Computed values

Crystal & Space group & Functional & Result \\
\hline
Lu₂PBr₂ & #164 & phonons alone in r2SCAN, at 300 K & r2SCAN electron mean free path at 300 K 10.0 nm \\
TiNbRe2 & Fm-3m & r2SCAN, from the Fermi surface & average plasma frequency 6.77 eV \\
Sn6Nb5Se16 & C2 & r2SCAN+rVV10 & magnetization M 0.00 μB/atom \\
Na3AuPo2 & R-3c & HSE & theoretical VBM–CBM gap 1.85 eV \\